According to DFT (PBEsol), the (001) surface of In5Sn2 (space group C2/m, #12) (22.1-Å-thick slab) has a work function of 3.96 eV. According to MS-B86bl, a slab model of the (110) surface of BaGa2Al4 (~9 Å thick, indexed on the ordered crystal's axes, outermost Ga replaced by In) has a work function of 3.77 eV. According to DFT (PBEsol), the (110) surface of PtPd4Cu4 (space group I4/mmm, #139) (11.4-Å-thick slab) has a work function of 5.10 eV. According to r2SCAN meta-GGA, the (010) surface of CaNi2P4 (space group Fddd, #70) (11.5-Å-thick slab) has a work function of 3.96 eV. At the optB86b-vdW level, the (0001) surface of hcp Ca (space group P63/mmc) (16.0 Å film) shows a work function of 3.16 eV. Experimentally, Ca (Fm-3m) has a work function of 2.87 eV (photoelectric). According to DFT (PBEsol), a slab model of the (110) surface of NbVMn2 (thickness ≈ 10 Å, Co substituted for the outermost Mn) has a work function of 4.32 eV. According to vdW-DF3-opt2, the (101) surface of YCu4Al2 (space group I4/mmm, #139) (4.0-Å-thick slab) has a work function of 4.81 eV. According to r2SCAN+D3(BJ), a 2D sheet of HfTaS3Se (space group Pm, #6) (thickness of 2 layers) (remark: doubtful) has a work function of 5.21 eV. According to rVV10, a 2D sheet of ZrSeTe (space group P6_3mc, #186) (1 monolayer) has a work function of 4.98 eV. At the r2SCAN meta-GGA level, the (010) surface of Hf2NbAl (space group Cmcm, #63) (14.8-Å-thick slab) shows a work function of 3.82 eV. At the optPBE-vdW level, the (110) surface of In5PAs4 (space group I4/mmm, #139) (11.2-Å-thick slab) shows a work function of 4.74 eV. At the r2SCAN meta-GGA level, a slab model of the (100) surface of Pd8Ag (around 8 Å thick, {110} surface in the parent cubic setting, substitutional Co on the outermost Pd sites) shows a work function of 4.20 eV. According to DFT (PBEsol), a slab model of the (0001) surface of Cr3N2 (thickness ≈ 7 Å, P substituted for the outermost N) has a work function of 5.43 eV. According to r2SCAN+rVV10, the (100) surface of LaNiAgSi2 (space group P4/nmm, #129) (4.2-Å-thick slab) has a work function of 3.08 eV. At the DFT (PBEsol) level, the (11-20) surface of AgCu6 (space group R-3, #148) (10.2-Å-thick slab) shows a work function of 4.57 eV. According to DFT (PBEsol), the (110) surface of MoRhPt (space group I4mm, #107) (3.9-Å-thick slab) has a work function of 5.01 eV. At the DFT-LDA level, the (110) surface of IrRhNi2Al4 (space group P4/mmm, #123) (4.1-Å-thick slab) shows a work function of 4.94 eV. According to DFT (PBEsol), the (110) surface of Ca2AgIn (space group Fm-3m, #225) (10.5-Å-thick slab) has a work function of 3.17 eV. According to HSE06 hybrid DFT, the (100) surface of BaPtNiAl5 (space group Imm2, #44) (4.1-Å-thick slab) has a work function of 3.09 eV. According to DFT (PBEsol), the (010) surface of Mg2HfZr3N6 (space group C2/m, #12) (4.8-Å-thick slab) has a work function of 2.84 eV. At the HSE06 hybrid DFT level, the (100) surface of YbRu2Ge2 (space group I4/mmm, #139) (6.3-Å-thick slab) shows a work function of 4.28 eV. At the DFT (PBEsol) level, the (110) surface of Mg4TiPt5 (space group P4/mmm) (8.3 Å film) shows a work function of 4.23 eV. At the SCAN+rVV10 level, the (110) surface of CaIr2Sn2 (space group P4/nmm, #129) (8.7-Å-thick slab) shows a work function of 4.33 eV. At the r2SCAN meta-GGA level, the (100) surface of PtAl3 (space group Pnma, #62) (10.2-Å-thick slab) shows a work function of 4.28 eV. According to r2SCAN+SOC, the (10-10) surface of Ba2LaAg6 (space group P6/mmm, #191) (21.6-Å-thick slab) has a work function of 2.87 eV. According to r2SCAN meta-GGA, the (311) surface of γ′-Ni3Al (space group Pm-3m) (6.4 Å film) (remark: doubtful) has a work function of 4.44 eV. At the HSE06 hybrid DFT level, the (110) surface of RuSn4 (space group Ccce, #68) (8.2-Å-thick slab) shows a work function of 4.44 eV. According to HSEsol, a (10-11) film of MgPd6Ga8 (about 12 Å thick (on the ordered crystal's own axes), with Sn for the outermost Ga) has a work function of 4.61 eV. At the DFT (PBEsol) level, the (11-20) surface of TiNbMo4Ru2 (space group R-3m, #166) (8.8-Å-thick slab) shows a work function of 4.66 eV. According to DFT (PBEsol), the (11-20) surface of LaNiCu2 (space group R3m, #160) (4.1-Å-thick slab) has a work function of 3.82 eV. At the DFT (PBEsol) level, the (001) surface of Mn2Pt6Ni (space group Fmmm) (11.6 Å film) (remark: not the ground state) shows a work function of 5.26 eV. At the DFT (PBEsol) level, the (110) surface of CuAl5 (space group Pmmm, #47) (4.5-Å-thick slab) shows a work function of 4.33 eV.